First-principles data

According to rev-vdW-DF2, Mo2VReTe8 (Imm2) (+2% biaxial strain in the (010) plane) (remark: doubtful: the gap is so narrow that the bands may be inverted) has an electron effective mass of 1.19 m_0.